DFT results

We ran PET-OMat-S (machine-learned potential) on a 2D sheet of Ga6SeS5 and found that its mixing energy relative to isostructural GaSe and GaS sheets is 2.498 meV per atom. We ran PET-OMat-S (machine-learned potential) on a 2D sheet of Ga6Se5S and found that its mixing energy relative to isostructural GaSe and GaS sheets is 2.196 meV per atom.